GGA-PBE run on MoTaSe4, freestanding sheet finished: mean nearest-neighbor separation = 2.569 Å, vertical distance between the top and bottom atoms = 3.353 Å, lattice parameter a = 3.406 Å, b-axis lattice constant = 5.906 Å, mean bond length between the Ta site and its 6 nearest neighbours = 2.592 Å
LDA run on MgNiS2 (Fd-3m, #227), at the lattice parameters of MnNiS2 finished: mean nearest-neighbor separation = 2.315 Å, mean bond length between the Mg site and its 6 nearest neighbours = 2.452 Å
GGA-PBEsol run on NbNiAl2 (I-4m2), +1.5% shear strain between [110] and [001] finished: mean nearest-neighbor separation = 2.665 Å, distance from nickel to the closest atom in its first coordination shell = 2.666 Å, longest Ni bond length in the first coordination shell = 2.786 Å
r²SCAN run on TaVO5 (P2/m, #10), at the lattice parameters of TaNbO5 finished: mean nearest-neighbor separation = 1.792 Å, mean bond length between the V site and its 5 nearest neighbours = 1.831 Å
GGA-PBEsol run on magnesium diselenite (C2/c, #15), +2.4% strain along the [001] axis, no transverse cell relaxation finished: mean nearest-neighbor separation = 1.757 Å, distance from magnesium to the closest atom in its first coordination shell = 2.081 Å, longest Mg bond length in the first coordination shell = 2.130 Å
GGA-PBE run on Zn4InGaO7 (P6_3/mmc, #194), (0001) biaxial strain, ε∥ = +2.4%, ε⊥ = 0 finished: mean nearest-neighbor separation = 2.024 Å, distance from zinc to the closest atom in its first coordination shell = 2.011 Å, longest Zn bond length in the first coordination shell = 2.064 Å
GGA-PBEsol run on WMoO6 (P21/m), -1.5% biaxial strain in the (001) plane, other dimensions held finished: mean nearest-neighbor separation = 1.811 Å, distance from oxygen to the closest atom in its first coordination shell = 1.718 Å, longest O bond length in the first coordination shell = 1.887 Å
GGA-PBEsol run on WSeTe, freestanding sheet finished: mean nearest-neighbor separation = 2.584 Å, vertical distance between the top and bottom atoms = 3.769 Å, lattice parameter a = 3.380 Å, b-axis lattice constant = 5.829 Å, mean bond length between the W site and its 6 nearest neighbours = 2.618 Å
GGA-PBEsol run on Co3Ni5Si3Ge (Pm, #6), strained +1.12% in shear between [001] and [100] finished: mean nearest-neighbor separation = 2.304 Å, distance from germanium to the closest atom in its first coordination shell = 2.330 Å, longest Ge bond length in the first coordination shell = 2.646 Å
GGA-PBEsol run on VMoN2 (P3m1), -1.5% biaxial strain in the (0001) plane, other dimensions held finished: mean nearest-neighbor separation = 2.069 Å, distance from vanadium to the closest atom in its first coordination shell = 2.035 Å, longest V bond length in the first coordination shell = 2.061 Å
GGA-PBEsol run on In2AlSb3 (I-4m2, #119), at the lattice parameters of Ga2AlSb3 finished: mean nearest-neighbor separation = 2.636 Å, mean bond length between the In site and its 4 nearest neighbours = 2.696 Å
rev-vdW-DF2 run on PbSi3C3Sn (P3m1, #156), -1.5% [11-20] uniaxial strain finished: mean nearest-neighbor separation = 2.062 Å, distance from carbon to the closest atom in its first coordination shell = 1.904 Å, longest C bond length in the first coordination shell = 2.202 Å
r²SCAN run on TaW5N6 (P3m1, #156), at the lattice parameters of TaNb5N6 finished: mean nearest-neighbor separation = 1.978 Å, mean bond length between the W site and its 4 nearest neighbours = 2.072 Å
GGA-PBEsol run on TiV2NbO8 (Cmm2, #35), strained +1.12% in shear between [001] and [100] finished: mean nearest-neighbor separation = 1.909 Å, distance from vanadium to the closest atom in its first coordination shell = 1.849 Å, longest V bond length in the first coordination shell = 2.028 Å
GGA-PBE run on ordered Sn0.2Si0.8 (R-3m, #166), at the lattice parameters of GeSi4 finished: mean nearest-neighbor separation = 2.335 Å, mean bond length between the Sn site and its 4 nearest neighbours = 2.479 Å
PBE+D3(BJ) run on ordered In0.125Ga0.875Se (P3m1, #156), (0001) biaxial strain, ε∥ = -4.5%, ε⊥ = 0 finished: mean nearest-neighbor separation = 2.450 Å, distance from selenium to the closest atom in its first coordination shell = 2.433 Å, longest Se bond length in the first coordination shell = 2.581 Å
LDA run on CsBa2PI2 (P-6m2, #187), strained +1.12% in shear between [0001] and [11-20] finished: mean nearest-neighbor separation = 3.381 Å, distance from phosphorus to the closest atom in its first coordination shell = 3.154 Å, longest P bond length in the first coordination shell = 3.171 Å
rev-vdW-DF2 run on lead metastannate (P4mm, #99), at the lattice parameters of PbTiO3 finished: mean nearest-neighbor separation = 2.095 Å, average distance from the Sn site to its first coordination shell = 1.982 Å
GGA-PBE run on AgCuAs2Se2 (Pmn2_1, #31), at the lattice parameters of AgCuAs2S2 finished: mean nearest-neighbor separation = 2.377 Å, mean bond length between the Se site and its 4 nearest neighbours = 2.439 Å
GGA-PBE run on TaCrMoC3 (P3m1), +2% biaxial strain in the (0001) plane, other dimensions held finished: mean nearest-neighbor separation = 2.175 Å, distance from molybdenum to the closest atom in its first coordination shell = 2.208 Å, longest Mo bond length in the first coordination shell = 2.226 Å
GGA-PBEsol run on Sb2Te2Se, freestanding sheet, +1% in-plane biaxial strain finished: mean nearest-neighbor separation = 2.816 Å, vertical distance between the top and bottom atoms = 6.548 Å, distance from selenium to the closest atom in its first coordination shell = 2.620 Å, longest Se bond length in the first coordination shell = 3.128 Å
GGA-PBE run on Cu2InGaO4 (P-3m1, #164), at the lattice parameters of Cu2InAlO4 finished: mean nearest-neighbor separation = 1.907 Å, mean bond length between the Ga site and its 6 nearest neighbours = 2.041 Å
r²SCAN run on distrontium cuprate (Immm, #71), +1.5% strain along the [010] axis, no transverse cell relaxation finished: mean nearest-neighbor separation = 2.144 Å, distance from copper to the closest atom in its first coordination shell = 1.942 Å, longest Cu bond length in the first coordination shell = 1.996 Å
LDA run on Pb2SSe (P4/mmm), +2.4% biaxial strain in the (110) plane, other dimensions held finished: mean nearest-neighbor separation = 2.972 Å, distance from selenium to the closest atom in its first coordination shell = 2.972 Å, longest Se bond length in the first coordination shell = 3.043 Å